DD-PBE0 on HSE06 geometries predicts that the Fe_Ga-Zn_Ga complex in gallium nitride (GaN) (charge 0, spin 2, about C1 symmetry, nucleus: Ga with 4 N at 1.94 to 1.96 Å, 3.2 Å from the atom with the most spin) has a ⁶⁹Ga quadrupolar coupling constant CQ of 8.85 MHz and a local spin population from Voronoi analysis of 0.016 electrons.